DFT results

crystal & space group & method & remark & formation energy [eV per atom] & experiment \\
\hline
Au3Cu & R-3m & LDA & doubtful: it includes the strain energy of another functional's geometry & 0.04 & Au3Cu (phase not stated): formation enthalpy = -0.0417 eV/atom (298 K) \\
Zr2Zn3 intermetallic & Fdd2 & PET-OMat-S (machine-learned potential) & - & -0.25 & - \\